Calculated properties

1. Ba3Ca3As2P4 [P-62m]: LDA (remark: doubtful: it includes the strain energy of another functional's geometry) formation energy -1.09 eV per atom
2. Ti₃S₄Se₂ [No. 156], neutral S vacancy defect (VS) (site 4 of 4), 36-atom supercell, referenced to the pure elements: PET-MAD-S 1.6 (machine-learned potential) (remark: doubtful: it includes the strain energy of another functional's geometry) formation energy 2.61 eV
3. AgCuNiSn [No. 166], neutral Sn vacancy defect (VSn) (next to 2 Cu and 6 Ni), 32-atom supercell, referenced to the pure elements: r²SCAN+rVV10 formation energy 1.22 eV
4. Ni₂PtF₈, (001)-cut slab, thickness t ≈ 8 Å (ordered-cell indices), Br substitution at the outermost F sites: HSE calculated band gap 2.69 eV
5. CoNiCu₃Al₅ [No. 99], (110) face, thickness t = 4.1 Å: GGA-PBEsol net magnetic moment 0.03 μB per atom
6. Sr2Mg6Sn3 [P-62m]: HSE calculated band gap 0.00 eV
7. NiAs-type aluminum arsenide [No. 194], Zn substitutional on Al (ZnAl), 1 in every 18 substituted: HSE substitution energy 1.01 eV
8. BaAl2Ti2O8 [P-3], neutral Ti vacancy, 26-atom cell, from the pure elements: MACE-MPA-0 (machine-learned potential) formation energy 15.35 eV
9. TiV₂Ge₂ [No. 127]: r²SCAN formation energy -0.43 eV per atom
10. ordered Mg₀.₅Zn₀.₅La [No. 225], (110) face, thickness t = 13.4 Å: r²SCAN density of states within about 0.2 eV of the Fermi level 0.947 states/eV per atom
11. CdSnAsSb [R3m], (11-20) surface, 8.9 Å film: GGA-PBEsol ionization potential 4.73 eV
12. ZrNbAlC [No. 187]: LDA (remark: doubtful: it includes the strain energy of another functional's geometry) formation energy -0.66 eV per atom
13. rubidium hydrogen sulfide (RbHS) [No. 11], (010) face, thickness t = 20.2 Å: HSE12s calculated smallest direct gap 3.961 eV
14. ZrNiGe [P4/nmm], (100) surface, 13.3 Å film: r²SCAN+rVV10 work function 4.05 eV
15. Rb₂KAt₃ [No. 164], (112̄0) face, thickness t = 7.8 Å: HSE calculated band gap 3.48 eV
16. Rh₂ZnB [No. 63], (110) face, thickness t = 8.4 Å: HSE calculated band gap 0.00 eV